At the rev-vdW-DF2 level, an ordered monolayer of the carboxylic acid C12H25NO2 (R-COOH → RCOO* + ½ H2, R = 11-aminoundecyl) on clean Cu(111) single-crystal surface (3.64 molecules per nm², 1 per cell) (remark: this kind of calculation missed its lab check) shows a monolayer thickness (from the uncoated surface's top atom to the molecules', not counting H) of 12.6 Å.